Q: What does anisotropic Eliashberg theory in PBEsol, with spin-orbit coupling give for Tc3Re (Pm-3m)?
A: The anisotropic Migdal–Eliashberg critical temperature T_c with spin–orbit coupling (SOC) is 15.1 K.

Task: estimate the anisotropic Eliashberg theory in PBEsol, with spin-orbit coupling result for rock-salt PaAs.
Answer: anisotropic Migdal–Eliashberg critical temperature T_c with spin–orbit coupling (SOC) 0.0 K